First-principles data

Calculations on phosphorus substituting for sulfur in Sc<sub>4</sub>S (space group #166) (sublattice concentration 1/7) with LDA yield a density of states N(E) averaged over approximately E<sub>F</sub> ± 0.4 eV of 1.410 states/eV per atom.